When a (100)-oriented surface of double perovskite barium yttrium tantalate (space group Fm-3m) (terminated by YTaO$_4$ over O, from the bulk band edges) is calculated with HSE06 hybrid DFT, the ionization potential is 6.12 eV.
We ran HSE06 hybrid DFT on a (010)-oriented surface of Cu$_2$VO$_7$P (space group Cm) (terminated by Cu over 2 O, from the bulk band edges) and found that its ionization potential is 8.73 eV.
We ran HSE06 hybrid DFT on a (10-11)-oriented surface of Ba$_2$H$_3$Br (space group P-3m1) (terminated by a half layer of H over H and Ba, from the bulk band edges) and found that its ionization potential is 4.38 eV.
We ran HSE06 hybrid DFT on a (0001)-oriented surface of zinc palladium fluoride ZnPdF$_6$ (space group R-3) (terminated by a half layer of Zn over 3 F, from the bulk band edges) and found that its ionization potential is 11.59 eV.